When Ga on Al's site next to Y on Al's site in α-Al2O3 in R-3c (charge +1, spin 1/2, about C1 symmetry, nucleus: Al with 6 O at 1.84 to 1.98 Å, 1.87 Å from the atom with the most spin) is calculated with r2SCAN on HSE06 geometries, the quadrupole coupling eQVzz/h of ²⁷Al is -2.43 MHz and the net spin on the atom (in its Voronoi cell) is -0.007 electrons.
When B on Al's site next to Ga on Al's site in wurtzite AlN in P63mc (charge +1, spin 1/2, about C1 symmetry, nucleus: Al with 4 N at 1.87 to 1.90 Å, 1.9 Å from the atom with the most spin) is calculated with r2SCAN on HSE06 geometries, the quadrupole coupling eQVzz/h of ²⁷Al is 5.24 MHz and the net spin on the atom (in its Voronoi cell) is 0.000 electrons.